{"compound": "CaLaNiN2", "space_group": "Cmcm", "method": "DFT (r2SCAN)", "max. atomic moment [μ_B]": 0.35, "magnetisation μ0M [T]": 0.06, "Fermi-level spin polarization magnitude [%]": 18, "energetic preference for ferromagnetism over the lowest-lying alternative ordering [meV per magnetic atom]": 0.0}
{"compound": "MoF3 (molybdenum trifluoride)", "space_group": "Cmmm", "method": "r2SCAN+U", "max. atomic moment [μ_B]": 1.74, "magnetisation μ0M [T]": 0.00, "energetic preference for ferromagnetism over the lowest-lying alternative ordering [meV per magnetic atom]": -61, "experimental value": "MoF3 (distorted ReO3 type, R-3c): ordered moment 3 μB (for Mo)"}